* Au3Rh3Sc2 (Pmmm): DFT (r2SCAN) absorption cross section per particle volume (C_abs/V) for a small sphere immersed in water, 400 to 700 nm 9.8 μm²/μm³, absorption cross section per particle volume (C_abs/V) for a small sphere immersed in water, 700 to 1350 nm 4.1 μm²/μm³
* PtLa6Se5 (C2/m): r²SCAN+rVV10 absorption cross section per particle volume (C_abs/V) for a small sphere immersed in water, 400 to 700 nm 21 μm²/μm³, absorption cross section per particle volume (C_abs/V) for a small sphere immersed in water, 700 to 1350 nm 14 μm²/μm³
* CoCaSi (P4/nmm): r²SCAN+rVV10 absorption cross section per particle volume (C_abs/V) for a small sphere immersed in water, 400 to 700 nm 23 μm²/μm³, absorption cross section per particle volume (C_abs/V) for a small sphere immersed in water, 700 to 1350 nm 8.5 μm²/μm³
* Sc2Mg3Au2Zn (P-4m2): DFT (r2SCAN) absorption cross section per particle volume (C_abs/V) for a small sphere immersed in water, 400 to 700 nm 21 μm²/μm³, absorption cross section per particle volume (C_abs/V) for a small sphere immersed in water, 700 to 1350 nm 5.8 μm²/μm³